Calculated properties

1. reaction of HF with SiH2(GeH3)–GeH3 (model compound for SiGe) that cleaves the Si–Ge linkage in aqueous solution, plus 4 explicit H2O, etchant conc. 1 M, proceeding associatively: ωB97M-V/SMD//B3LYP-D4 (remark: this method missed its lab check; a structure keeps a stray imaginary mode) Gibbs energy of the second intermediate relative to the separated reactants (with the bond broken and a new group on the center, 25 °C) 92.5 kJ/mol